Computed values

At the ωB97M-V/SMD//B3LYP-D4 with 12 explicit outer waters level, the aqueous half-reaction [Cu(C6H5N3)2(H2O)4]²⁺ + e⁻ ⇌ [Cu(C6H5N3)2(H2O)2]⁺ + 2 H2O (ligand, in any protonation state: benzotriazole) (remark: the method's mean absolute error on like measurements is 0.19 V) shows a standard reduction potential vs SHE of 0.27 V.
According to r2SCAN+rVV10, octafluorocyclobutane adsorbed on fluorinated β-Ga2O3(010), with 2.9 terminal F and 8.7 bridging F per nm² (non-dissociative adsorption, θ = 0.73 nm⁻²) (remark: the surface is metastable, as it has a lower form) has a net Bader charge on the adsorbate of -0.01 e and a vacuum level shift on adsorption of -0.25 eV.
According to r2SCAN molecular dynamics, one impact of a neutral 35 eV Ar atom on unpassivated a-Al2O3 (θ = 0° from the surface normal, impact parameter b = 0.79 Å (O, depth 0.6 Å) and 0.88 Å (Al, depth 1.2 Å), T_slab = 0 K, depth = 0 at the topmost host atom, negative above) (remark: one trajectory, not a mean; a learned potential made the glass) has a kinetic energy of the slab (at 42.8 fs) of 19.17 eV, a kinetic energy of the slab (at 66.4 fs) of 14.84 eV, a kinetic energy of the slab (at 109.7 fs) of 14.21 eV, a kinetic energy of the slab (at 130.4 fs) of 11.90 eV, a kinetic energy of the slab (at 149.7 fs) of 12.10 eV and a kinetic energy of the slab (at 191 fs) of 12.31 eV.
At the RPBE//rev-vdW-DF2 level, Hf(CH3)2(NH3)Cp2 adsorbed on Hf/N-terminated HfN(100) (remark: the same calculation in rev-vdW-DF2 missed its lab check; an adsorbate's ring lies on the surface, and has nearly left its metal) shows a formation energy (against Hf(s), CH4(g), NH3(g) and H2(g)) of 13.19 eV.
At the PBE0-D3(BJ) on r2SCAN+rVV10 geometries level, amorphous MgAl2O4 (over 5 cells of 105 atoms) (remark: a learned potential made the glass) shows a calculated median gap at Γ with tail states of 5.84 eV.
According to HSE06 (relaxed in HSE06), chlorine substituting for oxygen in amorphous indium gallium zinc oxide (In:Ga:Zn = 1:4:1) (E_F − E_CBM = 0, vs. ½Cl2 and ½O2) (remark: a learned potential made the glass; not checked against measurements; some of its traps are shallow in r2SCAN, and may ionise in a larger cell) has a standard deviation over sites of the formation energy (charge -1) of 0.18 eV.
At the HSE06 level, interstitial Ir in beta-Si3N4 in P63/m (charge +1, spin 1, about S6 symmetry) shows a net spin on all the Ir atoms of 1.57 electrons, a net spin on all the N atoms of 0.43 electrons and a net spin on all the Si atoms of 0.00 electrons.
At the HSE06-D3//r2SCAN+rVV10 level, H2 at the clean hexagonal La2O3(0001) surface (non-dissociative adsorption, θ = 0.83 nm⁻²) shows an adsorption energy (negative if bound) of -0.13 eV.
At the r2SCAN level, an O atom (neighbours Ga at 1.86 Å (which has 4 O), Zn at 2.01 Å (4 O), Zn at 2.06 Å (4 O), Zn at 2.15 Å (4 O); 2.42 Å from the defect) at an O vacancy (charge +2; the missing O was bonded to 2 Ga and 1 Zn; nearest metals Zn at 1.9 Å, Ga at 2.5 Å, Ga at 2.8 Å, Ga at 2.8 Å and Ga at 3.2 Å) in amorphous oxide of Ga and Zn in the atomic ratio 2:1 (remark: not checked against measurements; a learned potential made the glass; without the cell's charged background, about 0.2 eV higher per unit of positive charge; with the core hole its sign may differ) shows an initial-state O 1s binding-energy shift (relative to its element's mean in the defect-free film) of 0.69 eV and an initial-state O 1s binding-energy shift (relative to the same atom without the defect) of 0.55 eV.
According to optB88-vdW//rev-vdW-DF2, the reaction Rh(C2H4)2(acac)* → Rh(C2H4)(acac)* + C2H4* on Rh(111) precovered with 10.2 O per nm² (1.57 nm² cell, acac: acetylacetonate) (remark: the same calculation in rev-vdW-DF2 missed its lab check on clean surfaces' barriers; includes a transfer of charge that depends on the cell, and is probably overstated) has an activation barrier from the adsorbed reactant of 1.04 eV.
At the LAK on r2SCAN geometries level, a Zn atom (bonded to 4 O; 2.44 Å from the defect) at interstitial H (charge -1; as a hydroxyl; nearest metals Ga at 2.4 Å, Zn at 2.4 Å, Zn at 2.5 Å, Zn at 2.6 Å and Zn at 2.7 Å) in amorphous Ga-Zn oxide (Ga:Zn = 1:2) (remark: such values missed their lab check; a learned potential made the glass; metals trap two of the electrons, and in HSE06 such forms are almost never as stable as charge +1) shows a quadrupole coupling C_Q of ⁶⁷Zn of 31.1 MHz.
At the r2SCAN level, a Zn atom (bonded to 4 O; 3.37 Å from the defect) at an O vacancy holding one H (charge -1; as H on metal; the missing O was bonded to 2 In and 2 Zn; nearest metals Zn at 2.1 Å, In at 2.2 Å, In at 2.3 Å, Zn at 2.8 Å and Zn at 3.0 Å) in amorphous oxide of In and Zn in the atomic ratio 1:3 (remark: not checked against measurements; a learned potential made the glass; it may ionize in a larger cell; metals trap two of the electrons, and in HSE06 such forms are almost never as stable as charge +1; without the cell's charged background, about 0.2 eV higher per unit of positive charge; with the core hole its sign may differ) shows an initial-state Zn 1s binding-energy shift (relative to its element's mean in the defect-free film) of -0.14 eV and an initial-state Zn 1s binding-energy shift (relative to the same atom without the defect) of 0.10 eV.
According to r2SCAN, H_i in c-boron arsenide (net spin moment: 1 μB for charge 0, 0 μB for charge -1, metastable defect configuration for charge 0) (remark: such values missed their lab check) has an effective phonon energy (charge 0, along the 0/-1 configuration coordinate) of 27 meV, a relaxation energy (charge -1, from the geometry of charge 0) of 0.40 eV, a Huang Rhys factor (charge -1, from the geometry of charge 0) of 12, an effective phonon energy (charge -1, along the 0/-1 configuration coordinate) of 34 meV and an emission width at 0 K (electron capture at charge 0) of 0.26 eV.
At the ωB97X-D3(BJ) level, the entrance-channel complex of the gas-phase MoI4 + SiH2Cl2 → MoHI3 + SiHCl2I exchange reaction (total spin 1) shows a Mo-I distance (bond that the reaction breaks) of 2.53 Å, a Mo-I Mayer bond order (bond that the reaction breaks) of 1.25, a Si-H distance (bond that the reaction breaks) of 1.47 Å, a Si-H Mayer bond order (bond that the reaction breaks) of 0.94, a Mo-H distance (bond that the reaction forms) of 4.02 Å and a Mo-H Mayer bond order (bond that the reaction forms) of 0.00.
According to r2SCAN, polar orthorhombic ZrO2 (space group 29) with cation-site Be at 3.12% and compensating O vacancies on 1.56% of the O sublattice (ε = -2% (biaxial), (001) film, Zr31BeO63 SQS supercell, uniform P reversal, spacer and polar layers trading places) (remark: the same calculation in r2SCAN+rVV10 missed its lab check; real films switch at far lower fields) has an intrinsic coercive field from the path's steepest slope (forward) of 7.1 MV/cm and an intrinsic coercive field from the path's steepest slope (backward) of 8.1 MV/cm.
At the rev-vdW-DF2 on r2SCAN+rVV10 geometries level, the reaction Si-H + HBr → Si-Br + H2 of one molecule with one Si-H bond in Si52N56H16 model of Si-rich a-SiN:H with 13% hydrogen content (typical bond, 1.48 Å, Si bonded to 1 H, 2 N, 1 Si, leaving H bonded to 1 Si) (remark: barely checked against measurements; the glass is a bond-switching model; other bonds change too; probably about 0.2 eV too low, to judge by coupled cluster on molecules; the highest of 3 saddles; the molecule is no longer intact at the start; a higher saddle may lie on the way) shows an activation barrier (from the molecule's lowest state beside the bond) of 1.86 eV.
According to HSE06, the Hf_Al–Hf_Al complex in w-aluminum nitride (charge -1, spin 1/2, about Cs symmetry, nucleus: Al with 4 N at 1.85 to 1.91 Å, 3.34 Å from the atom with the most spin, mean of 2 alike) (remark: the isotropic part lacks core polarization) has an isotropic ²⁷Al hyperfine coupling a of 4.29 MHz and an axial ²⁷Al hyperfine coupling b (A∥ = a + 2b) of 0.29 MHz.
At the rev-vdW-DF2 level, an ordered monolayer of the amine C6H7N (R-NH2 → RNH2*, R = phenyl) on bare rutile GeO2(110) (4.2 molecules per nm², 3 per cell) (remark: this kind of calculation missed its lab check; sensitive to the slab's thickness; such tilts were far too large; not every molecule is bonded to the surface) shows a mean tilt of the tails from the surface normal of 38.7 degrees.
At the r2SCAN+rVV10 level, S-for-anion substituted Pca21 HfO2, 3.12% of the anion sites (zero stress, Hf32O62S2 supercell, homogeneous polarization switching via the tetragonal phase) (remark: the tetragonal structure is distorted) shows a volume per cation site (at the transition state) of 34.19 Å³ and a calculated band gap (at the transition state) of 3.0 eV.
At the r2SCAN+rVV10 level, the removal of one surface atom as GeH2(g) on Ge(100)-(2×1) passivated with one H per dimer atom (two per dimer) at an adsorbed HF coverage of 0.8 per nm² (in-plane supercell area: 1.28 nm2) (remark: not checked against measurements; a rebuilt layer, which a real surface needn't reach; an upper bound) shows a removal energy (at the easiest site found, with any ligands taken from the surface) of 3.98 eV.
At the LAK on r2SCAN geometries level, a Zn atom (bonded to 4 O; to 5 O without the defect; 2.59 Å from the defect) at an O vacancy (charge 0; the missing O was bonded to 2 In, 1 Ga and 1 Zn; nearest metals Ga at 1.4 Å, In at 2.0 Å, In at 2.2 Å, Zn at 2.6 Å and Ga at 3.2 Å) in amorphous In-Ga-Zn oxide (In:Ga:Zn = 3:1:1) (remark: such values missed their lab check; a learned potential made the glass; it may ionize in a larger cell) shows a quadrupole coupling C_Q of ⁶⁷Zn of -27.9 MHz.
At the r2SCAN ΔSCF on r2SCAN+rVV10 geometries level, a Cl atom (in C3H9ClSbSiTe; bonded to Sb) of the adsorbed product of the step O-SbCl2* + Te(SiMe3)2 → O-SbCl(Te(SiMe3))* + SiMe3Cl (earlier: SbCl3 binds at O-H and loses Cl as HCl) on low-cristobalite SiO2 (101) facet terminated by single silanols at 4.9/nm² (coverage = 0.61/nm2) (remark: its lab check passed, but had no case like this; the product may have lower forms; less sure, as electrons probably drifted into a level that the hole pulls down) shows a core-level Cl 2p3/2 binding energy (from the vacuum level of the adsorbate-free surface, calibrated to one measured line) of 204.28 eV.
At the HSE06 level, Se_O in rhombohedral barium titanium oxide (chemical potentials referenced to the elemental phases) (remark: not checked against measurements) shows a formation energy with Fermi level in mid gap of 5.35 eV, a most stable charge with Fermi level in mid gap of 0.00 e, a formation energy with Fermi level at valence band top (charge +4) of -0.85 eV, a formation energy with Fermi level at valence band top (charge +2) of 1.90 eV and a formation energy with Fermi level at valence band top (charge 0) of 5.35 eV.
According to r2SCAN+rVV10, perovskite CaTiO3 with 1 In for Ti and 1 interstitial H in 8 formula units (lowest arrangement found, stress-free, space group P1, pseudocubic axes a ≤ b ≤ c) (remark: not checked against measurements; the cell is polar, so this may be a frozen ferroelectric's response; includes local shifts around the defects) has an ionic polarization from formal charges of 10.2 μC/cm².
At the PBEsol on rescaled r2SCAN geometries level, a free-standing 1.13 nm thick (110) film of CoSi2 in Fm-3m (6 atomic layers, with 5 Cl atoms/nm² adsorbed in an ordered layer on the top face) (remark: not checked against measurements) shows an adsorption energy per Cl atom (against ½ Cl2, negative if bound, without zero-point energy) of -1.91 eV.
At the rev-vdW-DF2//r2SCAN+rVV10 level, the reaction PH3(g) → PH2* + H* (dissociative adsorption; PH2 goes to the In rest atom and H to the In adatom) at an adatom and the nearest rest atom (bare In and bare In) on clean InN(0001)-2×2 with In adatoms (1.30 nm² cell) (remark: r2SCAN+rVV10 missed its lab check on barriers; its electronic state is in doubt) shows a transition-state energy (relative to the separated reactants) of -0.11 eV and a reverse barrier of 0.99 eV.
According to r2SCAN+rVV10, the band of the Ir-C stretch of CH2 bonded to C and Ir (2 modes per cell) at the reacting site after the step ZnEt* → Zn* + Et* (earlier: ZnEt2 dissociates at its bond to Et) on adsorbate-free Ir(111) (slab model with a cell area of 1.0 nm²) (remark: not checked against measurements; noisy force constants; the product may have lower forms) has an infrared intensity (per cell, field normal to the surface) of 0.2 km/mol.
According to RPBE on rescaled r2SCAN geometries, osmium monosilicide in Pm-3m (remark: not checked against measurements) has a bulk ballistic conductance per area at 300 K (along [010]) of 0.456 ×10¹⁵ S/m².
According to harmonic transition-state theory on RPBE//rev-vdW-DF2, the surface reaction Si3H8* → SiH3SiHSiH3* + H* on the silicon-terminated (111) face of C54-phase TiSi2 at an initial CH3CH(CH3)O coverage of 4.4 per nm² (periodic surface cell of 1.36 square nanometres) (remark: the surface itself rearranges; the layer rearranges into a lower form than its reference; an adsorbed state may be short-lived; it may split as it lands; the layer has a lower arrangement that the search missed; counts from the reactant's rearranged layer; the top may be too high, as its layer is in a higher form than the reactant's; the search may have missed a lower arrangement of the layer; the reactant is unbound in this method, so this means little) has a log10 of the forward rate constant in s⁻¹ (200 °C) of -24.1, a log10 of the forward rate constant in s⁻¹ (300 °C) of -18.3 and a log10 of the forward rate constant in s⁻¹ (400 °C) of -14.2.
At the PBEsol level, the band of the Hf-O stretch of O bonded to Hf and three Mg (mixed with the Mg-O stretch of O bonded to Hf and three Mg; skeletal bend at Mg bonded to six O; one mode per cell) at the reacting site after the step O-H* + HfCl4 → O-HfCl3* + HCl on hydroxylated MgO(111) surface (13.1 bridging OH/nm²) (slab model with a cell area of 0.9 nm²) (remark: the product may have lower forms) shows a mean length of the stretching bonds of 1.929 Å.
According to rev-vdW-DF2, Ru(MeCp)2 adsorbed on Ru(0001) precovered with 7.5 O per nm² (periodic surface cell of 1.59 square nanometres) has a shortest bond from adsorbate C to surface Ru of 2.30 Å, a shortest bond from adsorbate H to surface Ru of 1.94 Å, a longest Ru-C bond length within the adsorbate of 2.22 Å, a longest C-C bond length within the adsorbate of 1.50 Å and a C-H bond length within the adsorbate of 1.16 Å.
According to r2SCAN-D4//ωB97X-D3(BJ), the reactant complex of the gas-phase protolysis Ga(CH3O)2F + CH3OH → Ga(CH3O)3 + HF (singlet) (remark: not checked against measurements) has an enthalpy at 298 K relative to the separated reactants of -89.7 kJ/mol.